Simulation summary

Calculations on a (100)-oriented surface of ScBSe3 (space group I-4m2) (film thickness 7.2 Å) with DFT (LDA) yield a density of electronic states g(E) within roughly 0.2 eV on either side of the Fermi level of 0.150 states/eV per atom.

With vdW-DF2, we obtain for substitutional Cl on the Se site (next to 3 Ta) in tantalum molybdenum selenide TaMoSe4 (space group P-6m2) (1-in-16 replacement) (remark: doubtful: it includes the strain energy of another functional's geometry) an energy of substitution of -1.29 eV.

Calculations on a (111)-oriented surface of triiron silicide (space group Pm-3m) (film thickness 8.3 Å) with PW91 yield a net magnetization of 1.64 μB per atom.

With DFT-PBEsol, we obtain for a (001)-oriented surface of MnP-type nickel germanide (film thickness 5.8 Å) a theoretical band gap Eg of 0.00 eV.

Calculations on N substituting for C (site 1 of 2) in HfC (space group P63mc) (6.25% N) with DFT-PBEsol (remark: doubtful) yield a net spin magnetization integrated over the cell of 0.119 μ_B and a largest atomic spin magnetic moment of 0.008 μ_B.

With r2SCAN+rVV10, we obtain for SnSiC2 (space group P-6m2) a V/N of 17.1 Å^3/atom.

Calculations on Li2Mg2AsP (space group P-4m2) with DFT-PBEsol yield a highest Γ-point phonon frequency of the simulation cell of 426.7 1/cm and an energy of mixing ΔE_mix (reference states: LiMgP and LiMgAs, both in space group F-43m) of 3.345 meV per atom.

Calculations on HfZrSi2O8 (space group I-4) with GLLB-SC yield a theoretical width of the largest electronic gap close to EF of 7.509 eV and a theoretical energy gap between occupied and unoccupied states of 7.509 eV.